When unstrained Ga2S3 (Cc) is measured, the band gap is 2.8 eV.
Q: What does DD-RSH-CAM give for monoclinic Ga2S3 ((001) in-plane biaxial strain of +2.4%, no out-of-plane cell relaxation)?
A: The calculated lowest direct band-gap energy E_dir is 3.506 eV.

Task: estimate the rSCAN result for monoclinic Cd2Cs2SSe2 [C2/m, No. 12] ((100)-plane biaxial strain: +1%).
Answer: calculated lowest direct band-gap energy E_dir 1.761 eV

Task: estimate the revM06 result for Al2PSb [R3m] (at 1 GPa).
Answer: calculated lowest direct band-gap energy E_dir 2.379 eV

Task: estimate the r²SCAN+D3(BJ) result for monoclinic N2Na2Si [C2/m, No. 12] (in the unit cell of Na2CN2).
Answer: calculated lowest direct band-gap energy E_dir 1.887 eV

Task: estimate the HSE result for orthorhombic Ca4NPTe [Cmcm, No. 63].
Answer: calculated lowest direct band-gap energy E_dir 1.871 eV

Q: What does DD-PBE0 give for HfSnO4 [I41/amd]?
A: The calculated lowest direct band-gap energy E_dir is 4.869 eV.

Task: estimate the rVV10 result for monoclinic CH2ClF [P2_1, No. 4].
Answer: calculated lowest direct band-gap energy E_dir 5.832 eV

Task: estimate the HISS result for trigonal AlGa4LuP6 [P3m1, No. 156].
Answer: calculated lowest direct band-gap energy E_dir 2.771 eV and harmonic mean of the directional hole effective masses 0.347 m_e